Computed values

aqueous [Ce(HPO4)(H2O)8]⁺, tricapped trigonal prismatic, doublet, ligand bound by 1 phosphoryl O, protonated at phosphoryl O; ligand, in any protonation state: phosphate / ωB97M-V/SMD//B3LYP-D4 with no outer waters / Wiberg bond order from Ce to the ligand's phosphoryl O 0.48 / min. Ce–O(aqua) Wiberg bond order (WBO) 0.25 / maximum cerium–water bond order (Wiberg) 0.29